First-principles data

DFT (r2SCAN) gives a defect pair of an Al dopant on a La site and a Ge dopant on a La site in hexagonal lanthanum oxide (P3̄m1, #164) (q = -3) a QTAIM charge of a single La atom 4.4 Å away from the defect centre of 2.08 e, a QTAIM charge of a single La atom 4.7 Å away from the defect centre of 2.04 e, a QTAIM charge of a single La atom 4.8 Å away from the defect centre of 2.08 e, a QTAIM charge of a single La atom 4.9 Å away from the defect centre of 2.09 e, a QTAIM charge of a single La atom 5.0 Å away from the defect centre of 2.05 e and an O Bader charge (mean of 2 atoms, 5.0 Å from defect centre) of -1.42 e.